Calculated properties

[r2SCAN+rVV10] triclinic ClO₂F (P-1): D_calc = 2.41 g cm⁻³, cohesive energy of the solid = 2.29 eV atom⁻¹
[r2SCAN+rVV10] orthorhombic Sb (Cmce): D_calc = 6.49 g cm⁻³, formation energy ΔEcp relative to the most competing phases = 36 meV per atom, cohesive energy of the solid = 2.76 eV atom⁻¹, density of states at the Fermi level = 0.12 per eV per atom [experiment: Sb (R-3m): cohesive energy = 62.7 kcal/mol; Sb (α, R-3m): density = 6.68 g/cm³]
[r²SCAN] orthorhombic TlCd₂GaTe₄ (Ama2): magnetic moment per atom = 0.00 Bohr magnetons per atom
[r²SCAN] tetragonal CaTi₂O₄ (I4₁22): formation energy = -3.15 eV atom⁻¹